DFT results

We ran r²SCAN on an O atom (bonded to 1 In and 3 Zn; 3.48 Å from the defect) at an O vacancy (charge 0; the missing O was bonded to 1 In and 2 Zn; nearest metals Zn at 1.4 Å, In at 1.7 Å, Zn at 1.8 Å, In at 3.2 Å and Zn at 3.5 Å) in amorphous phase of InGaZnO4 (270 K/ps quench) (remark: not checked against measurements; a learned potential made the glass; the structure isn't a minimum in HSE06; with the core hole its sign may differ) and found that its O 1s binding energy shift without final-state effects, relative to the O average in the defect-free film is 0.09 eV and its change in the atom's initial-state O 1s binding energy on introducing the defect is -0.13 eV.